First-principles data

- single aluminum adatom at the B-type step edge, with its triangular microfacet, on iridium (111): transition-state theory on r2SCAN+rVV10 (remark: this method missed its lab check on barriers; the program warned about an electronic state) terrace hopping rate per path at 25 °C 5.4e+07 s⁻¹, terrace hopping rate per path at 100 °C 5.3e+08 s⁻¹, terrace hopping rate per path at 250 °C 7.2e+09 s⁻¹, terrace hopping rate per path at 400 °C 3.1e+10 s⁻¹